DFT results

PtMnO$_3$ (space group R3c) by HSE => computed band gap 1.45 eV
OsTeS (space group P2$_1$3) by r²SCAN => magnetic moment 0.00 μ_B/atom
Zn$_2$Li$_3$SbO$_6$ (space group C2/m) by r²SCAN => atomic volume 9.6 A^3/atom
Sn$_2$Y (space group I4$_1$/amd) by GGA-PBEsol => atomic volume 25.3 A^3/atom